First-principles data

* Ac4Sn3 (I-43d): r2SCAN+rVV10 net spin moment 0.00 μB/atom
* Mg2Ti2C (R-3m): r²SCAN net spin moment 0.00 μB/atom
* TiSi (P-6m2): r²SCAN net spin moment 0.00 μB/atom
* CuCrSe2 (R3m): HSE net spin moment 0.00 μB/atom
* NiBaS₂ (Cmcm): r2SCAN+rVV10 net spin moment 0.00 μB/atom
* AlGaCa (Pnma): r²SCAN net spin moment 0.00 μB/atom
* Hg₂GeTe₄ (I-4): r²SCAN net spin moment 0.00 μB/atom
* α-SnO (P4/nmm): HSE net spin moment 0.00 μB/atom
* Zn₂Ir₄ReLi (P-6m2): GGA-PBE net spin moment 0.00 μB/atom
* In₃AsSe₃ (P6₃mc): r2SCAN+rVV10 net spin moment 0.00 μB/atom
* RbGeSiH (P3m1): r²SCAN net spin moment 0.00 μB/atom
* SnF₂ (Ama2): r²SCAN net spin moment 0.00 μB/atom
* IrB (P6₃/mmc): r²SCAN net spin moment 0.00 μB/atom
* Pt₃YGe (P4mm): r²SCAN net spin moment 0.00 μB/atom
* Y4GeS3 (R-3m): r²SCAN net spin moment 0.00 μB/atom
* TaLiSiO₅ (Cc): r²SCAN net spin moment 0.00 μB/atom
* CuTi₂Hf₂ (I4/mmm): r2SCAN+rVV10 net spin moment 0.00 μB/atom
* SnCdSr (P-62m): r²SCAN net spin moment 0.00 μB/atom
* Tb₂BaO₄ (Pnma): r²SCAN (remark: 4f moments left out) net spin moment 0.00 μB/atom
* SrSiF₆ (R-3): r²SCAN net spin moment 0.00 μB/atom
* ThTe₃ (Cmcm): optB88-vdW net spin moment 0.00 μB/atom
* rocksalt LaN: r2SCAN+rVV10 net spin moment 0.00 μB/atom
* ZrYN₂ (R-3m): r²SCAN net spin moment 0.00 μB/atom
* SnMgRb₂F₆ (Fm-3m): r2SCAN+rVV10 net spin moment 0.00 μB/atom
* Ga₂RuTh (Cmcm): GGA-PBE net spin moment 0.00 μB/atom
* ScTeCl (C2/m): r2SCAN+rVV10 net spin moment 0.00 μB/atom
* hexagonal tungsten bronze W₃RbO₉ (P6/mmm): r²SCAN net spin moment 0.00 μB/atom
* CaLi₂C (Pmmn): r²SCAN net spin moment 0.00 μB/atom
* LuBeF5 (C2/c): r²SCAN net spin moment 0.00 μB/atom
* MgSrH₂F₂ (Cmc2₁): r2SCAN+rVV10 net spin moment 0.00 μB/atom
* GaLa₃ (Cmcm): GGA-PBE net spin moment 0.00 μB/atom
* W₄K₂O₁₃ (C2): r²SCAN net spin moment 0.00 μB/atom